Calculated properties

cubic Li₃NaO₂ (Pn-3m) by mBJ → electron effective mass 0.68 m₀
tetragonal AlGaNa₂S₄ (I-4) by r2SCAN+rVV10 → electron effective mass 0.31 m₀
rhombohedral C₂O₆SrZn (R-3) by PBEsol → electron effective mass 0.96 m₀
MgCd3STe3 (P3m1) by PBEsol → electron effective mass 0.10 m₀